* monoclinic zirconium(IV) oxide, N_O-N_O associate, charge -1, spin 1/2, on the O site with 4 Zr at a mean 2.21 Å and the O site with 4 Zr at a mean 2.21 Å, about Ci symmetry, nucleus: Zr with 5 O at 2.07 to 2.30 Å and 2 N at 2.12 to 2.26 Å, 2.12 Å from the atom with the most spin, mean of 2 alike: r2SCAN on HSE06 geometries (remark: this charge is never the stable one; the isotropic part lacks core polarization; in a test radical the isotropic part was over 25% off the all-electron value) ⁹¹Zr dipolar hyperfine term T (A∥ = a_iso + 2T) -3.16 MHz